Calculated properties

Formula & Space group & Method & B0 [GPa] \\
\hline
tetragonal Nb2S & P4/nmm & r2SCAN+rVV10 & 101 \\
SrNdCuS3 & Pnma & r²SCAN & 56 \\